HSE06 predicts that chromium incorporated on the aluminum sublattice (Cr_Al) in B3 AlAs (-1 charge state with 4 unpaired e⁻) (remark: from a small supercell, whose images affect the defect strongly; the force constants are rough) has a stretching force constant between chromium and each of its 4 nearest arsenic atoms of 5.3 eV/Å².